At the SevenNet-0 (machine-learned potential) level, NaAg2Br2I [No. 156] shows an atomic volume of 27.6 Å³/atom.
According to DFT (PBEsol), CaAgPO4 [No. 63] has an a of 5.639 Å, a cell length b of 9.132 Å, a c of 6.899 Å, a density ρ of 4.542 g/cm3 and a mean NN distance of 1.765 Å.